At the r2SCAN molecular dynamics level, the recoil ejection of MoF from the surface of clean Mo(110) surface after addition of 1.2 F/nm² (outward-normal kick to the whole MoF group incl. shared ligands, 10 Mo-Mo and 2 F-Mo bonds to the surface, Mo 1.48 Å below the highest atom, 0.84 nm² cell, 0 K, single trajectory at 9.008 eV recoil) shows a vertical displacement of MoF at 144.28 fs of 3.53 angstrom, a vertical displacement of MoF at 185.59 fs of 4.01 angstrom and a vertical displacement of MoF at 240.6 fs of 4.51 angstrom.